Simulation summary

r²SCAN on HSE06 geometries gives Ca on Al's site in alpha-Al2O3 in R-3c (charge +2, spin 3/2, about C3 symmetry, nucleus: Al with 6 O at 1.80 to 2.13 Å, 2.13 Å from the atom with the most spin, mean of 3 alike) (remark: the ground state is unsure) a ²⁷Al quadrupolar coupling constant of -6.39 MHz and a Voronoi spin population of the atom of -0.005 electrons.
PBEsol on HSE06 geometries gives a complex of a Hf-for-Al substitution and a Zr-for-Al substitution (HfAl–ZrAl) in wurtzite AlN (charge +1, spin 1/2, about C1 symmetry, nucleus: Al with 4 N at 1.87 to 1.91 Å, 3.09 Å from the atom with the most spin) a ²⁷Al quadrupolar coupling constant of -3.39 MHz and a Voronoi spin population of the atom of 0.063 electrons.